DFT results

We ran PBEsol on aluminum at the indium position in indium bismuthide in P4/nmm (1 in 16) and found that its cell length a is 4.888 Å, its unit-cell parameter c is 4.870 Å, its mean distance between the dopant and its 12 nearest neighbours is 3.412 Å and its ΔV/V (per-atom volumes) is -0.602 %.
We ran r2SCAN on hafnium at the vanadium position in strontium orthovanadate in R-3m (1 in 4) and found that its cell length a is 5.697 Å, its unit-cell parameter c is 20.24 Å, its mean distance between the dopant and its 4 nearest neighbours is 1.915 Å and its ΔV/V (per-atom volumes) is 3.789 %.
When bismuth at the iridium position in A15 IrNb3 (1 in 8) is calculated with r2SCAN, the cell length a is 5.175 Å, the mean distance between the dopant and its 12 nearest neighbours is 2.959 Å and the ΔV/V (per-atom volumes) is 1.481 %.
When zinc at the gallium position (site 2 of 3) in Ga4IrLa2Pt3 in C222 (1 in 12) is calculated with r2SCAN, the cell length a is 6.053 Å, the lattice parameter b is 6.054 Å, the unit-cell parameter c is 10.51 Å, the mean distance between the dopant and its 4 nearest neighbours is 2.579 Å and the ΔV/V (per-atom volumes) is -0.059 %.